With r2SCAN+rVV10 with HSE06 band edges, we obtain for a hexagonal YSi2(10-11) contact on ZnO(11-20) (remark: this method failed a lab check: a barrier's change between two metals on one substrate) a Schottky barrier height for electrons of -0.09 eV and a Schottky barrier height for holes of 2.61 eV.

With r2SCAN with HSE06 band edges, we obtain for a MoB/Si(110) Schottky contact (remark: this method failed its lab check) a Schottky barrier height for electrons of 0.48 eV and a Schottky barrier height for holes of 0.64 eV.

Calculations on R-3m MoB2(10-11) on R3m GeTe(11-20) with r2SCAN+rVV10 with HSE06 band edges (remark: this method failed a lab check: a barrier's change between two metals on one substrate) yield a Schottky barrier height for electrons of 0.47 eV.

Calculations on Er3Si5 on CdTe(110) with r2SCAN with HSE06 band edges (remark: this method failed a lab check: a barrier's change between two contacts on one III–V crystal; this method failed a lab check: a barrier's change between two nitrides or other such compounds on Si or Ge; 4f levels left out) yield a Schottky barrier height for electrons of 0.04 eV and a Schottky barrier height for holes of 1.21 eV.

With r2SCAN+rVV10 with HSE06 band edges, we obtain for a fcc Co(100) contact on AlN(10-10) (remark: this method failed a lab check: a barrier's change between two metals on one substrate) a Schottky barrier height for electrons of 2.91 eV and a Schottky barrier height for holes of 2.74 eV.

Calculations on a Bi/3C-SiC(100) Schottky contact with r2SCAN with HSE06 band edges (remark: this method failed its lab check) yield a Schottky barrier height for electrons of 0.60 eV and a Schottky barrier height for holes of 1.62 eV.

Calculations on a TbAs(100) contact on ZnF2(100) with r2SCAN+rVV10 with HSE06 band edges (remark: this method failed a lab check: a barrier's change between two metals on one substrate; 4f levels left out) yield a Schottky barrier height for electrons of 0.98 eV and a Schottky barrier height for holes of 5.18 eV.

Calculations on Ir(001) on a Li2SiO3(100) substrate with r2SCAN+rVV10 with HSE06 band edges yield a Schottky barrier height for electrons of 3.41 eV.

Calculations on the a-Ti0.6Hf0.4O2/GaN interface with r2SCAN with hybrid band edges (remark: a learned potential made the glass; this method failed a lab check: barrier for electrons) yield a CBO (Ti0.6Hf0.4O2 minus GaN) of 0.824 eV.

Calculations on an YPt2(111) contact on InSe(0001) [P6_3/mmc] with r2SCAN+rVV10 with HSE06 band edges (remark: this method failed a lab check: a barrier's change between two metals on one substrate) yield a Schottky barrier height for electrons of 0.71 eV and a Schottky barrier height for holes of 0.42 eV.

Calculations on a Nb5B6(010) contact on LaSF(001) with r2SCAN+rVV10 with HSE06 band edges (remark: this method failed a lab check: a barrier's change between two metals on one substrate) yield a Schottky barrier height for electrons of -0.11 eV and a Schottky barrier height for holes of 2.47 eV.

With r2SCAN+rVV10 with HSE06 band edges, we obtain for a W2C(101) contact on NaTmS2(0001) (remark: this method failed a lab check: a barrier's change between two metals on one substrate; 4f levels left out) a Schottky barrier height for electrons of 0.71 eV and a Schottky barrier height for holes of 2.46 eV.

With r2SCAN+rVV10 with HSE06 band edges, we obtain for an YRh2(111) contact on InSb(111)A (remark: this method failed a lab check: a barrier's change between two metals on one substrate) a Schottky barrier height for electrons of -0.14 eV and a Schottky barrier height for holes of 0.23 eV.

With r2SCAN+rVV10 with HSE06 band edges, we obtain for a ThP(100) contact on Rb2S3(100) (remark: this method failed a lab check: a barrier's change between two metals on one substrate) a Schottky barrier height for electrons of 0.89 eV and a Schottky barrier height for holes of 1.51 eV.

Calculations on an Au/AlGaSb2(001) Schottky contact with r2SCAN with HSE06 band edges (remark: this method failed a lab check: a barrier's change between two contacts on one III–V crystal; this method failed a lab check: a barrier's change between two nitrides or other such compounds on Si or Ge) yield a Schottky barrier height for electrons of 0.54 eV and a Schottky barrier height for holes of 0.31 eV.

Calculations on monolayer TiS3 on Tl(0001) with r2SCAN+rVV10 with HSE06 band edges (remark: this method failed a lab check: a barrier's change between two contacts, against spectra) yield a Schottky barrier height for electrons of 0.173 eV and a Schottky barrier height for holes of 0.942 eV.